Computed values

PET-OMat-S (machine-learned potential) run on yttrium cobalt antimonide YCoSb2 [#129], neutral H interstitial, relative to the pure elements, supercell of 32 atoms finished: defect formation energy = 0.3 eV
r2SCAN meta-GGA run on Nb2Mn3Ir intermetallic [#194], neutral Mn antisite on the Nb site, relative to the pure elements, supercell of 36 atoms (remark: doubtful: the cells may be in different spin or electronic states, so their differences needn't come from the stated change) finished: defect formation energy = -1.0 eV
HSE06 hybrid DFT run on ordered PbS0.75Se0.25 [#10], neutral vacancy on the Se sublattice, relative to the pure elements, supercell of 32 atoms (remark: doubtful: it includes the strain energy of another functional's geometry) finished: defect formation energy = 2.2 eV
HSE06 hybrid DFT run on magnesium copper antimonide MgCuSb [#36], neutral Mg antisite on the Sb site, relative to the pure elements, supercell of 24 atoms (remark: doubtful: it includes the strain energy of another functional's geometry) finished: defect formation energy = 1.8 eV
AM05 run on Rb3K2AuBi2 intermetallic [#166], neutral vacancy on the Au sublattice, relative to the pure elements, supercell of 32 atoms (remark: doubtful: it includes the strain energy of another functional's geometry) finished: defect formation energy = 1.3 eV
rVV10 run on LaScPd6 intermetallic [#123], neutral vacancy on the La sublattice, relative to the pure elements, supercell of 32 atoms (remark: doubtful: it includes the strain energy of another functional's geometry) finished: defect formation energy = 4.0 eV
HSE06 hybrid DFT run on vanadium chromium gallium selenide V2Cr2GaSe8 [#44], neutral vacancy on the Cr sublattice, relative to the pure elements, supercell of 26 atoms (remark: doubtful: it includes the strain energy of another functional's geometry) finished: defect formation energy = 3.9 eV
DFT (PBEsol) run on potassium iridium oxide K2IrO4 [#12], neutral vacancy on the Ir sublattice, relative to the pure elements, supercell of 28 atoms finished: defect formation energy = 7.4 eV
r2SCAN+rVV10 run on MoNi7 intermetallic [#187], neutral vacancy on the Ni sublattice (site 3 of 3), supercell of 24 atoms, under molybdenum-rich conditions finished: defect formation energy = 1.8 eV
HSE06 hybrid DFT run on RuRhZnSn intermetallic [#216], neutral Sn antisite on the Rh site, relative to the pure elements, supercell of 32 atoms (remark: doubtful: it includes the strain energy of another functional's geometry) finished: defect formation energy = 3.4 eV
r2SCAN meta-GGA run on LaCoN3 [C2/m], neutral F interstitial, 30-atom cell, from the pure elements finished: defect formation energy = -4.4 eV
r2SCAN meta-GGA run on TiRuAl2 intermetallic [#216], neutral Ti antisite on the Ru site, relative to the pure elements, supercell of 32 atoms finished: defect formation energy = 2.5 eV